DFT results

At the r2SCAN level, the (110) surface plane of ZrSiO₄ (F4̄3m) (8.8 Å thin film) shows an electron affinity of 4.6 eV. According to optB86b-vdW, a sheet of MoSTe (P-3m1) (2 layers) has an electron affinity of 5.1 eV. According to LDA, the (010) surface plane of AlIn₂P₃ (Cc) (18.2 Å thin film) has an electron affinity of 4.4 eV. According to rev-vdW-DF2, an atomically thin sheet of pyrochroite H₂MnO₂ (layer count 2) (remark: not the ground state) has an electron affinity of 2.0 eV. According to optB88-vdW, the (11-20) surface of akimotoite (MgSiO3) (R-3) (9.4 Å film) has an electron affinity of 3.4 eV. According to optB86b-vdW, the (100) surface plane of ZnCd₄S₃Se₂ (Imm2) (8.2 Å thin film) has an electron affinity of 4.4 eV. At the LAK level, the (112̄0) surface plane of rhombohedral GeTe (6.3 Å thin film) shows an electron affinity of 4.2 eV. Experimentally, GeTe (R3m) has an electron affinity of 4.2 eV (2e+20 carriers per cm³, from Al-Al2O3-GeTe junction, tunnelling). At the HSE06@PBE level, a sheet of InGaSe2 (P-3m1) (1 layer) (remark: doubtful) shows an electron affinity of 4.0 eV. At the revPBE level, the (112̄0) surface plane of SnGeSeTe (R3m) (8.4 Å thin film) shows an electron affinity of 3.7 eV. At the PBEsol level, the (100) surface of chalcostibite CuSbS2 (Pnma) (6.0 Å film) shows an electron affinity of 4.8 eV. Measurements on CuSbS2 (Pnma) find an electron affinity of 3.43 eV (XPS). At the HSE06 level, the (100) surface of SiGe (Pnma) (9.8 Å film, hydrogen-capped) shows an electron affinity of 3.5 eV. At the PBE+D3(BJ) level, a slab cut parallel to the (100) plane of SiO₂ (thickness ~8 Å, S replacing the outermost O atoms) shows an electron affinity of 3.7 eV.